DFT results

triclinic Cd5Mg3S6Se4Zn2 [P1, #1] | PBE (remark: doubtful: it includes the strain energy of another functional's geometry) | ΔH_mix relative to Cd4ZnS3Se2 (Imm2) and Mg4ZnS3Se2 (Imm2) 0.429 meV/atom